Crystal; Symmetry; System; Method; Result
Mg2SnSiN4; I-4; (100) surface, 4.7 Å film; optB88-vdW; electron affinity 3.58 eV
C (carbon); -; sheet; DFT-LDA; average in-plane Young's modulus of the sheet 218.1 N/m
Ag2PdSn; Pmmn; -; PET-OMAD-S (machine-learned potential); average volume per atom 17.1 Å³/atom
PdPt; -; (100) film, parent-cubic {111} orientation, thickness of about 9 Å, with replacement of the outermost palladium by cobalt; DFT (PBE); net magnetic moment μ 0.82 μ_B/atom